Calculated properties

| Formula | Space group | Case | Method | Work function [eV] |
|---|---|---|---|---|
| NbP(110) surface | I41md | slab thickness = 4.7 Å | DFT-PBEsol | 4.70 |